Relaxed structures from a DFT study of an ordered alloy with Se on 1 of 16 Si sites in Si (Fd-3m); neutral Si15Se cell of symmetry R3m, in tension along [111]

They can include metastable forms, forms that only their symmetry keeps from distorting, and reference structures, such as a clean host or a free molecule. Many lattices were held, and may come from another functional.

The crystal with its guest (Si15Se), relaxed in r2SCAN with its tensile strain held at 1% and its other strains free:
{"group": "R3m", "cell": {"a": 7.662, "c": 19.31}, "sites": [["Se", "3a", 0, 0, 0.006], ["Si", "3a", 0, 0, 0.1794], ["Si", "3a", 0, 0, 0.4974], ["Si", "3a", 0, 0, 0.6211], ["Si", "9b", 0.0026, 0.5013, 0.1197], ["Si", "9b", 0.0113, 0.5056, 0.4975], ["Si", "9b", 0.1667, 0.3334, 0.3295], ["Si", "9b", 0.1692, 0.3383, 0.952]]}

The crystal with its guest (Si15Se), relaxed in r2SCAN with its tensile strain held at 2.5% and its other strains free:
{"group": "R3m", "cell": {"a": 7.64, "c": 19.597}, "sites": [["Se", "3a", 0, 0, 0.0058], ["Si", "3a", 0, 0, 0.18], ["Si", "3a", 0, 0, 0.4975], ["Si", "3a", 0, 0, 0.6207], ["Si", "9b", 0.0025, 0.5013, 0.1193], ["Si", "9b", 0.012, 0.506, 0.4981], ["Si", "9b", 0.1668, 0.3336, 0.3297], ["Si", "9b", 0.1691, 0.3382, 0.9515]]}

The crystal with its guest (Si15Se), relaxed in r2SCAN with its tensile strain held at 5% and its other strains free:
{"group": "R3m", "cell": {"a": 7.607, "c": 20.075}, "sites": [["Se", "3a", 0, 0, 0.0051], ["Si", "3a", 0, 0, 0.1815], ["Si", "3a", 0, 0, 0.4976], ["Si", "3a", 0, 0, 0.6201], ["Si", "9b", 0.0024, 0.5012, 0.1189], ["Si", "9b", 0.0132, 0.5066, 0.4989], ["Si", "9b", 0.1669, 0.3338, 0.33], ["Si", "9b", 0.1691, 0.3382, 0.9508]]}

The crystal with its guest (Si15Se), relaxed in r2SCAN with its tensile strain held at 7.5% and its other strains free:
{"group": "R3m", "cell": {"a": 7.578, "c": 20.553}, "sites": [["Se", "3a", 0, 0, 0.996], ["Si", "3a", 0, 0, 0.3803], ["Si", "3a", 0, 0, 0.5023], ["Si", "3a", 0, 0, 0.8171], ["Si", "9b", 0.0007, 0.5003, 0.0031], ["Si", "9b", 0.0052, 0.5026, 0.3832], ["Si", "9b", 0.1678, 0.3356, 0.2148], ["Si", "9b", 0.1738, 0.3477, 0.8336]]}

The crystal with its guest (Si15Se), relaxed in r2SCAN with its tensile strain held at 10% and its other strains free:
{"group": "R3m", "cell": {"a": 7.557, "c": 21.031}, "sites": [["Se", "3a", 0, 0, 0.9979], ["Si", "3a", 0, 0, 0.3804], ["Si", "3a", 0, 0, 0.5024], ["Si", "3a", 0, 0, 0.8159], ["Si", "9b", 0.0008, 0.5004, 0.003], ["Si", "9b", 0.0061, 0.503, 0.3838], ["Si", "9b", 0.1677, 0.3354, 0.2146], ["Si", "9b", 0.1743, 0.3487, 0.833]]}

The crystal with its guest (Si15Se), relaxed in r2SCAN with its tensile strain held at 12.5% and its other strains free:
{"group": "R3m", "cell": {"a": 7.54, "c": 21.509}, "sites": [["Se", "3a", 0, 0, 0], ["Si", "3a", 0, 0, 0.3805], ["Si", "3a", 0, 0, 0.5025], ["Si", "3a", 0, 0, 0.8151], ["Si", "9b", 0.0011, 0.5006, 0.0033], ["Si", "9b", 0.007, 0.5035, 0.3844], ["Si", "9b", 0.1676, 0.3353, 0.2141], ["Si", "9b", 0.1749, 0.3497, 0.8322]]}

The crystal with its guest (Si15Se), relaxed in r2SCAN with its tensile strain held at 15% and its other strains free:
{"group": "R3m", "cell": {"a": 7.526, "c": 21.987}, "sites": [["Se", "3a", 0, 0, 0.9979], ["Si", "3a", 0, 0, 0.1852], ["Si", "3a", 0, 0, 0.4977], ["Si", "3a", 0, 0, 0.6197], ["Si", "9b", 0.0017, 0.5008, 0.12], ["Si", "9b", 0.0173, 0.5087, 0.502], ["Si", "9b", 0.1672, 0.3345, 0.3295], ["Si", "9b", 0.1706, 0.3412, 0.9483]]}

The crystal with its guest (Si15Se), relaxed in r2SCAN with its tensile strain held at 17.5% and its other strains free:
{"group": "R3m", "cell": {"a": 7.522, "c": 22.465}, "sites": [["Se", "3a", 0, 0, 0.0048], ["Si", "3a", 0, 0, 0.3809], ["Si", "3a", 0, 0, 0.5014], ["Si", "3a", 0, 0, 0.8155], ["Si", "9b", 0.0013, 0.5006, 0.0053], ["Si", "9b", 0.0084, 0.5042, 0.3858], ["Si", "9b", 0.1675, 0.3351, 0.2112], ["Si", "9b", 0.1757, 0.3515, 0.8301]]}

The crystal with its guest (Si15Se), relaxed in r2SCAN with its tensile strain held at 20% and its other strains free:
{"group": "R3m", "cell": {"a": 7.536, "c": 22.943}, "sites": [["Se", "3a", 0, 0, 0.9917], ["Si", "3a", 0, 0, 0.1794], ["Si", "3a", 0, 0, 0.5018], ["Si", "3a", 0, 0, 0.6165], ["Si", "9b", 0.0025, 0.5012, 0.1266], ["Si", "9b", 0.0187, 0.5093, 0.5055], ["Si", "9b", 0.168, 0.3359, 0.3247], ["Si", "9b", 0.1711, 0.3423, 0.9466]]}

The crystal with its guest (Si15Se), relaxed in r2SCAN with its tensile strain held at 18.75% and its other strains free:
{"group": "R3m", "cell": {"a": 7.528, "c": 22.704}, "sites": [["Se", "3a", 0, 0, 0.0065], ["Si", "3a", 0, 0, 0.3821], ["Si", "3a", 0, 0, 0.5], ["Si", "3a", 0, 0, 0.8174], ["Si", "9b", 0.0018, 0.5009, 0.0068], ["Si", "9b", 0.0086, 0.5043, 0.3862], ["Si", "9b", 0.1677, 0.3354, 0.2092], ["Si", "9b", 0.1759, 0.3519, 0.829]]}

The crystal with its guest (Si15Se), relaxed in r2SCAN with its tensile strain held at 18.12% and its other strains free:
{"group": "R3m", "cell": {"a": 7.524, "c": 22.584}, "sites": [["Se", "3a", 0, 0, 0.9944], ["Si", "3a", 0, 0, 0.1839], ["Si", "3a", 0, 0, 0.4992], ["Si", "3a", 0, 0, 0.6186], ["Si", "9b", 0.0018, 0.5009, 0.123], ["Si", "9b", 0.0183, 0.5092, 0.5037], ["Si", "9b", 0.1674, 0.3348, 0.3273], ["Si", "9b", 0.1709, 0.3418, 0.9473]]}

The crystal with its guest (Si15Se), relaxed in r2SCAN with its tensile strain held at 16.28% and its other strains free:
{"group": "R3m", "cell": {"a": 7.523, "c": 22.232}, "sites": [["Se", "3a", 0, 0, 0.9966], ["Si", "3a", 0, 0, 0.185], ["Si", "3a", 0, 0, 0.4981], ["Si", "3a", 0, 0, 0.6193], ["Si", "9b", 0.0016, 0.5008, 0.121], ["Si", "9b", 0.0177, 0.5089, 0.5026], ["Si", "9b", 0.1673, 0.3347, 0.3287], ["Si", "9b", 0.1707, 0.3414, 0.948]]}

The crystal with its guest (Si15Se), relaxed in PBEsol with its tensile strain held at 1% and its other strains free:
{"group": "R3m", "cell": {"a": 7.643, "c": 19.246}, "sites": [["Se", "3a", 0, 0, 0.0095], ["Si", "3a", 0, 0, 0.1825], ["Si", "3a", 0, 0, 0.4976], ["Si", "3a", 0, 0, 0.6213], ["Si", "9b", 0.0012, 0.5006, 0.9954], ["Si", "9b", 0.0038, 0.5019, 0.1189], ["Si", "9b", 0.0121, 0.5061, 0.4968], ["Si", "9b", 0.167, 0.3341, 0.9519]]}

The crystal with its guest (Si15Se), relaxed in PBEsol with its tensile strain held at 2.5% and its other strains free:
{"group": "R3m", "cell": {"a": 7.619, "c": 19.532}, "sites": [["Se", "3a", 0, 0, 0.991], ["Si", "3a", 0, 0, 0.3793], ["Si", "3a", 0, 0, 0.5022], ["Si", "3a", 0, 0, 0.8172], ["Si", "9b", 0.001, 0.5005, 0.3819], ["Si", "9b", 0.1671, 0.3342, 0.3375], ["Si", "9b", 0.1685, 0.337, 0.2148], ["Si", "9b", 0.1732, 0.3463, 0.8359]]}

The crystal with its guest (Si15Se), relaxed in PBEsol with its tensile strain held at 5% and its other strains free:
{"group": "R3m", "cell": {"a": 7.583, "c": 20.008}, "sites": [["Se", "3a", 0, 0, 0.0078], ["Si", "3a", 0, 0, 0.1839], ["Si", "3a", 0, 0, 0.498], ["Si", "3a", 0, 0, 0.62], ["Si", "9b", 0.0003, 0.5001, 0.9963], ["Si", "9b", 0.0036, 0.5018, 0.118], ["Si", "9b", 0.0145, 0.5072, 0.4984], ["Si", "9b", 0.1674, 0.3349, 0.9508]]}

The crystal with its guest (Si15Se), relaxed in PBEsol with its tensile strain held at 7.5% and its other strains free:
{"group": "R3m", "cell": {"a": 7.55, "c": 20.484}, "sites": [["Se", "3a", 0, 0, 0.9938], ["Si", "3a", 0, 0, 0.3804], ["Si", "3a", 0, 0, 0.5018], ["Si", "3a", 0, 0, 0.8148], ["Si", "9b", 0.0024, 0.5012, 0.3833], ["Si", "9b", 0.1667, 0.3334, 0.3368], ["Si", "9b", 0.1684, 0.3368, 0.2156], ["Si", "9b", 0.1746, 0.3491, 0.8341]]}

The crystal with its guest (Si15Se), relaxed in PBEsol with its tensile strain held at 10% and its other strains free:
{"group": "R3m", "cell": {"a": 7.523, "c": 20.961}, "sites": [["Se", "3a", 0, 0, 0.004], ["Si", "3a", 0, 0, 0.1866], ["Si", "3a", 0, 0, 0.4984], ["Si", "3a", 0, 0, 0.6194], ["Si", "9b", 0.0034, 0.5017, 0.1177], ["Si", "9b", 0.0171, 0.5085, 0.5], ["Si", "9b", 0.1668, 0.3336, 0.3302], ["Si", "9b", 0.1685, 0.337, 0.9494]]}

The crystal with its guest (Si15Se), relaxed in PBEsol with its tensile strain held at 12.5% and its other strains free:
{"group": "R3m", "cell": {"a": 7.499, "c": 21.437}, "sites": [["Se", "3a", 0, 0, 0.9984], ["Si", "3a", 0, 0, 0.3807], ["Si", "3a", 0, 0, 0.5016], ["Si", "3a", 0, 0, 0.8122], ["Si", "9b", 0.0003, 0.5001, 0.003], ["Si", "9b", 0.0052, 0.5026, 0.3847], ["Si", "9b", 0.1682, 0.3364, 0.2154], ["Si", "9b", 0.1758, 0.3515, 0.8326]]}

The crystal with its guest (Si15Se), relaxed in PBEsol with its tensile strain held at 15% and its other strains free:
{"group": "R3m", "cell": {"a": 7.479, "c": 21.914}, "sites": [["Se", "3a", 0, 0, 0.9988], ["Si", "3a", 0, 0, 0.1883], ["Si", "3a", 0, 0, 0.4986], ["Si", "3a", 0, 0, 0.6196], ["Si", "9b", 0.0032, 0.5016, 0.1185], ["Si", "9b", 0.0197, 0.5099, 0.5015], ["Si", "9b", 0.1669, 0.3338, 0.3302], ["Si", "9b", 0.1702, 0.3403, 0.948]]}

The crystal with its guest (Si15Se), relaxed in PBEsol with its tensile strain held at 20% and its other strains free:
{"group": "R3m", "cell": {"a": 7.474, "c": 22.866}, "sites": [["Se", "3a", 0, 0, 0.0072], ["Si", "3a", 0, 0, 0.3826], ["Si", "3a", 0, 0, 0.4987], ["Si", "3a", 0, 0, 0.8149], ["Si", "9b", 0.0019, 0.5009, 0.0062], ["Si", "9b", 0.0092, 0.5046, 0.3868], ["Si", "9b", 0.1686, 0.3371, 0.2103], ["Si", "9b", 0.1777, 0.3553, 0.8289]]}

The crystal with its guest (Si15Se), relaxed in PBEsol with its tensile strain held at 18.75% and its other strains free:
{"group": "R3m", "cell": {"a": 7.466, "c": 22.628}, "sites": [["Se", "3a", 0, 0, 0.9946], ["Si", "3a", 0, 0, 0.1873], ["Si", "3a", 0, 0, 0.4998], ["Si", "3a", 0, 0, 0.619], ["Si", "9b", 0.0034, 0.5017, 0.1209], ["Si", "9b", 0.0215, 0.5107, 0.5032], ["Si", "9b", 0.1671, 0.3342, 0.3287], ["Si", "9b", 0.1711, 0.3421, 0.947]]}

The crystal with its guest (Si15Se), relaxed in PBEsol with its tensile strain held at 17.5% and its other strains free:
{"group": "R3m", "cell": {"a": 7.469, "c": 22.39}, "sites": [["Se", "3a", 0, 0, 0.9961], ["Si", "3a", 0, 0, 0.1878], ["Si", "3a", 0, 0, 0.4993], ["Si", "3a", 0, 0, 0.6192], ["Si", "9b", 0.0032, 0.5016, 0.12], ["Si", "9b", 0.0209, 0.5104, 0.5026], ["Si", "9b", 0.1671, 0.3341, 0.3293], ["Si", "9b", 0.1707, 0.3415, 0.9474]]}

The crystal with its guest (Si15Se), relaxed in RPBE with its tensile strain held at 1% and its other strains free:
{"group": "R3m", "cell": {"a": 7.751, "c": 19.505}, "sites": [["Se", "3a", 0, 0, 0.0059], ["Si", "3a", 0, 0, 0.1802], ["Si", "3a", 0, 0, 0.4973], ["Si", "3a", 0, 0, 0.6211], ["Si", "9b", 0.0002, 0.5001, 0.9961], ["Si", "9b", 0.0025, 0.5012, 0.1198], ["Si", "9b", 0.0108, 0.5054, 0.4974], ["Si", "9b", 0.1694, 0.3387, 0.9519]]}

The crystal with its guest (Si15Se), relaxed in RPBE with its tensile strain held at 2.5% and its other strains free:
{"group": "R3m", "cell": {"a": 7.731, "c": 19.794}, "sites": [["Se", "3a", 0, 0, 0.0054], ["Si", "3a", 0, 0, 0.1809], ["Si", "3a", 0, 0, 0.4974], ["Si", "3a", 0, 0, 0.6207], ["Si", "9b", 0.0024, 0.5012, 0.1195], ["Si", "9b", 0.0115, 0.5057, 0.498], ["Si", "9b", 0.1667, 0.3334, 0.3296], ["Si", "9b", 0.1694, 0.3388, 0.9514]]}

The crystal with its guest (Si15Se), relaxed in RPBE with its tensile strain held at 5% and its other strains free:
{"group": "R3m", "cell": {"a": 7.699, "c": 20.277}, "sites": [["Se", "3a", 0, 0, 0.0044], ["Si", "3a", 0, 0, 0.1827], ["Si", "3a", 0, 0, 0.4975], ["Si", "3a", 0, 0, 0.6201], ["Si", "9b", 0.0022, 0.5011, 0.1191], ["Si", "9b", 0.0125, 0.5063, 0.4988], ["Si", "9b", 0.1668, 0.3337, 0.3299], ["Si", "9b", 0.1695, 0.339, 0.9507]]}

The crystal with its guest (Si15Se), relaxed in RPBE with its tensile strain held at 7.5% and its other strains free:
{"group": "R3m", "cell": {"a": 7.672, "c": 20.76}, "sites": [["Se", "3a", 0, 0, 0.0028], ["Si", "3a", 0, 0, 0.1838], ["Si", "3a", 0, 0, 0.4977], ["Si", "3a", 0, 0, 0.6198], ["Si", "9b", 0.0021, 0.501, 0.1189], ["Si", "9b", 0.0136, 0.5068, 0.4996], ["Si", "9b", 0.167, 0.334, 0.3301], ["Si", "9b", 0.1699, 0.3397, 0.95]]}

The crystal with its guest (Si15Se), relaxed in RPBE with its tensile strain held at 10% and its other strains free:
{"group": "R3m", "cell": {"a": 7.655, "c": 21.243}, "sites": [["Se", "3a", 0, 0, 0.9993], ["Si", "3a", 0, 0, 0.3803], ["Si", "3a", 0, 0, 0.5023], ["Si", "3a", 0, 0, 0.8157], ["Si", "9b", 0.001, 0.5005, 0.0032], ["Si", "9b", 0.0076, 0.5038, 0.3839], ["Si", "9b", 0.1676, 0.3352, 0.2141], ["Si", "9b", 0.174, 0.3481, 0.8329]]}

The crystal with its guest (Si15Se), relaxed in RPBE with its tensile strain held at 12.5% and its other strains free:
{"group": "R3m", "cell": {"a": 7.635, "c": 21.725}, "sites": [["Se", "3a", 0, 0, 0.9987], ["Si", "3a", 0, 0, 0.1858], ["Si", "3a", 0, 0, 0.4977], ["Si", "3a", 0, 0, 0.6196], ["Si", "9b", 0.0016, 0.5008, 0.1195], ["Si", "9b", 0.0156, 0.5078, 0.5012], ["Si", "9b", 0.1672, 0.3345, 0.3299], ["Si", "9b", 0.1709, 0.3417, 0.9488]]}

The crystal with its guest (Si15Se), relaxed in RPBE with its tensile strain held at 17.5% and its other strains free:
{"group": "R3m", "cell": {"a": 7.624, "c": 22.691}, "sites": [["Se", "3a", 0, 0, 0.9933], ["Si", "3a", 0, 0, 0.1836], ["Si", "3a", 0, 0, 0.4994], ["Si", "3a", 0, 0, 0.6185], ["Si", "9b", 0.0019, 0.501, 0.1232], ["Si", "9b", 0.0178, 0.5089, 0.5037], ["Si", "9b", 0.1676, 0.3353, 0.3275], ["Si", "9b", 0.1718, 0.3437, 0.9474]]}

The crystal with its guest (Si15Se), relaxed in RPBE with its tensile strain held at 15% and its other strains free:
{"group": "R3m", "cell": {"a": 7.625, "c": 22.208}, "sites": [["Se", "3a", 0, 0, 0.9961], ["Si", "3a", 0, 0, 0.1858], ["Si", "3a", 0, 0, 0.4983], ["Si", "3a", 0, 0, 0.6193], ["Si", "9b", 0.0016, 0.5008, 0.1209], ["Si", "9b", 0.0166, 0.5083, 0.5022], ["Si", "9b", 0.1673, 0.3347, 0.329], ["Si", "9b", 0.1713, 0.3427, 0.948]]}
